First-principles data

- C15H11Cl2N3O2S (P-1): r2SCAN+rVV10 calculated band gap 2.89 eV
- LaPd5Sb (R-3): HSE06 calculated band gap 0.00 eV
- Cd2SiTe4 (I-42m): HSE06 calculated band gap 2.35 eV
- LaYRuCu (F-43m): r2SCAN calculated band gap 0.00 eV
- CrWF6 (R-3): HSE06 calculated band gap 2.25 eV
- Ca3MoO6 (P21/c): GW (G0W0 from r2SCAN) calculated band gap 4.27 eV
- Ta3TeIBr6 (P3m1): HSE06 calculated band gap 1.46 eV
- CaNi2(VO)2(PO4)4 (Pmc21): HSE06 calculated band gap 2.32 eV